Computed values

| crystal | case | functional | remark | result |
|---|---|---|---|---|
| bare W(110) surface | reaction [CH3O3S]* + HfCp(NMe2)3 → NMe2* + [CH3O3S]Hf(C5H5)(NMe2)2* (HfCp(NMe2)3 = (cyclopentadienyl)tris(dimethylamido)hafnium) at a full inhibitor layer of methanesulfonic acid (bound by MeSO3H → CH3SO3* + ½ H2; 6.1 per nm²), 1.48 nm² cell, gas at 10 Pa | transition-state theory on r2SCAN+rVV10 | not checked against measurements; from a constrained structure, not a true saddle; with estimated vibrations | log10 of the prefactor of the reaction from the adsorbed state in s⁻¹ (250 °C) 8.2; log10 of the rate constant of the reaction from the adsorbed state in s⁻¹ (250 °C) -81.8 |
| bare Ru(0001) surface | reaction Ru(tmm)(CO)3 → C7H5O3Ru* + H* (by C-H scission; Ru(tmm)(CO)3 = tricarbonyl(trimethylenemethane)ruthenium) at a full inhibitor layer of methanesulfonic acid (bound by MeSO3H → CH3SO3* + ½ H2; 5.7 per nm²), less one molecule per cell,, 1.57 nm² cell, gas at 10 Pa | transition-state theory on r2SCAN+rVV10 | not checked against measurements; the inhibitors move aside, over an unknown barrier; with estimated vibrations | log10 of the prefactor of the reaction from the adsorbed state in s⁻¹ (250 °C) 12.5; log10 of the rate constant of the reaction from the adsorbed state in s⁻¹ (250 °C) -10.1 |
| bare Cu(111) surface | reaction Ru(tmm)(CO)3 → Ru(CO)3* + tmm* (Ru(tmm)(CO)3 = tricarbonyl(trimethylenemethane)ruthenium) at a full inhibitor layer of 1-octanethiol (bound by OctSH → C8H17S* + ½ H2; 6.1 per nm²), 1.48 nm² cell, gas at 10 Pa | transition-state theory on r2SCAN+rVV10 | not checked against measurements; from a constrained structure, not a true saddle; the inhibitors move aside, over an unknown barrier; with estimated vibrations | log10 of the prefactor of the reaction from the adsorbed state in s⁻¹ (250 °C) 13.3; log10 of the rate constant of the reaction from the adsorbed state in s⁻¹ (250 °C) -69.4 |
| pristine TiN(100) | reaction Mo(PhEt)2 → Mo(PhEt)* + PhEt* (Mo(PhEt)2 = bis(ethylbenzene)molybdenum) at a full inhibitor layer of trimethoxy(propyl)silane (bound by Si(nPr)(OMe)3 → SiC5H13O2* + CH3O*; 1.7 per nm²), 1.78 nm² cell, gas at 10 Pa | transition-state theory on r2SCAN+rVV10 | not checked against measurements; from a constrained structure, not a true saddle; with estimated vibrations | log10 of the prefactor of the reaction from the adsorbed state in s⁻¹ (250 °C) 12.8; log10 of the rate constant of the reaction from the adsorbed state in s⁻¹ (250 °C) -32.3 |
| bare Pt(111) surface | reaction MoCl5 → MoCl4* + Cl* at a full inhibitor layer of acetylacetone (enol) (bound by Hacac → C5H7O2* + ½ H2; 2.4 per nm²), 1.67 nm² cell, gas at 10 Pa | transition-state theory on r2SCAN+rVV10 | not checked against measurements; a higher saddle may lie on the way; a surface atom is drawn up, over an unknown barrier; an unconfirmed saddle; the inhibitors move aside, over an unknown barrier; with estimated vibrations | log10 of the prefactor of the reaction from the adsorbed state in s⁻¹ (400 °C) 13.2; log10 of the rate constant of the reaction from the adsorbed state in s⁻¹ (400 °C) -1.3 |
| amorphous SiO₂ surface bearing 4.1 OH groups per nm² | reaction [C7H17NO2Si]H* + Ru(EtCp)2 → [C7H17NO2Si]Ru(EtCp)* + EtCpH (Ru(EtCp)2 = bis(ethylcyclopentadienyl)ruthenium) at a full inhibitor layer of (3-aminopropyl)triethoxysilane (bound by APTES + H* → SiC7H18NO2* + C2H6O; 1.4 per nm²), 1.45 nm² cell, gas at 10 Pa | transition-state theory on r2SCAN+rVV10 | not checked against measurements; an unconfirmed saddle; one patch of a glass that a learned potential made; the slab has a lower form; with estimated vibrations | log10 of the prefactor of the reaction from the adsorbed state in s⁻¹ (250 °C) 11.1; log10 of the rate constant of the reaction from the adsorbed state in s⁻¹ (250 °C) -13.8 |
| non-crystalline Si₃N₄ with 4.3 surface NH₂ and 4.3 surface NH per square nanometer | reaction N-H* + Hf(NMe2)4 → N-Hf(NMe2)3* + HNMe2 (Hf(NMe2)4 = tetrakis(dimethylamido)hafnium) at a full inhibitor layer of butyltrihydroxysilane (bound by Si(nBu)(OH)3 + NH2* → SiC4H11O3* + NH3; 3.4 per nm²), less one molecule per cell,, 1.16 nm² cell, gas at 10 Pa | transition-state theory on r2SCAN+rVV10 | not checked against measurements; an unconfirmed saddle; its edge-sharing tetrahedra may be unusually reactive; one patch of a glass that a learned potential made; the reference layer relaxed to a lower form; the slab has a lower form; with estimated vibrations | log10 of the prefactor of the reaction from the adsorbed state in s⁻¹ (250 °C) 8.6; log10 of the rate constant of the reaction from the adsorbed state in s⁻¹ (250 °C) -4.3 |
| bare Mo(110) | reaction Mo(CO)6 → Mo(CO)6* (between the inhibitors) at a full inhibitor layer of pyridine (bound by pyridine → C5H4N* + ½ H2; 4.6 per nm²), less one molecule per cell,, 1.54 nm² cell, gas at 10 Pa | transition-state theory on r2SCAN+rVV10 | not checked against measurements; from a constrained structure, not a true saddle; the top may be a constrained point on the way into the layer; with estimated vibrations | log10 of the prefactor of the reaction from the adsorbed state in s⁻¹ (250 °C) 10.8; log10 of the rate constant of the reaction from the adsorbed state in s⁻¹ (250 °C) 12.1 |
| amorphous Al₂O₃ surface bearing 7.2 OH groups per nm² | reaction O-H* + Mo(NMe2)4 → O-Mo(NMe2)3* + HNMe2 (Mo(NMe2)4 = tetrakis(dimethylamido)molybdenum) at a full inhibitor layer of aniline (bound by aniline + OH* → C6H6N* + H2O; 4.5 per nm²), 1.11 nm² cell, gas at 10 Pa | transition-state theory on r2SCAN+rVV10 | not checked against measurements; from a constrained structure, not a true saddle; its electronic state is in doubt; one patch of a glass that a learned potential made; other bonds change too; the slab has a lower form; with estimated vibrations | log10 of the prefactor of the reaction from the adsorbed state in s⁻¹ (250 °C) 9.4; log10 of the rate constant of the reaction from the adsorbed state in s⁻¹ (250 °C) -95.7 |
| hydroxylated monoclinic ZrO2(-111), with 4.5 bridging OH per nm² | reaction O-[C6H11]* + Ru(EtCp)2 → O-Ru(EtCp)* + [C6H11]EtCp* (Ru(EtCp)2 = bis(ethylcyclopentadienyl)ruthenium) at a full inhibitor layer of 3-hexyne (bound by hexyne + H* → C6H11*; 3.0 per nm²), 1.33 nm² cell, gas at 10 Pa | transition-state theory on r2SCAN+rVV10 | not checked against measurements; from a constrained structure, not a true saddle; with estimated vibrations | log10 of the prefactor of the reaction from the adsorbed state in s⁻¹ (250 °C) 12.5; log10 of the rate constant of the reaction from the adsorbed state in s⁻¹ (250 °C) -65.7 |
| amorphous HfO₂ surface bearing 6.7 OH groups per nm² | reaction O-H* + Hf(MeCp)2Me(OMe) → O-Hf(MeCp)2(OMe)* + CH4 (Hf(MeCp)2Me(OMe) = methoxo(methyl)bis(methylcyclopentadienyl)hafnium) at a full inhibitor layer of trimethoxy(propyl)silane (bound by Si(nPr)(OMe)3 + H* → SiC5H13O2* + CH4O; 2.5 per nm²), less one molecule per cell,, 1.19 nm² cell, gas at 10 Pa | transition-state theory on r2SCAN+rVV10 | not checked against measurements; a spectator ligand has slipped on or left its metal; one patch of a glass that a learned potential made; with estimated vibrations | log10 of the prefactor of the reaction from the adsorbed state in s⁻¹ (250 °C) 10.1; log10 of the rate constant of the reaction from the adsorbed state in s⁻¹ (250 °C) -8.7 |
| amorphous WO3 with 4.1 OH per nm² (a model of tungsten's native oxide) | reaction O-[C5H13O2Si]* + Hf(NMe2)4 → O-Hf(NMe2)3* + [C5H13O2Si]NMe2 (Hf(NMe2)4 = tetrakis(dimethylamido)hafnium) at a full inhibitor layer of trimethoxy(propyl)silane (bound by Si(nPr)(OMe)3 + H* → SiC5H13O2* + CH4O; 2.0 per nm²), 1.46 nm² cell, gas at 10 Pa | transition-state theory on r2SCAN+rVV10 | not checked against measurements; from a constrained structure, not a true saddle; its electronic state is in doubt; one patch of a glass that a learned potential made; with estimated vibrations | log10 of the prefactor of the reaction from the adsorbed state in s⁻¹ (250 °C) 13.1; log10 of the rate constant of the reaction from the adsorbed state in s⁻¹ (250 °C) -8.1 |